Calculated properties

compound  system  functional  shortest bond from adsorbate O to surface Ag [Å]  largest change in O-H bond length on adsorption [Å]
OH on an otherwise clean Ag(111) surface  molecular adsorbate, areal density 0.87 nm⁻²  r2SCAN+rVV10  2.26  -0.011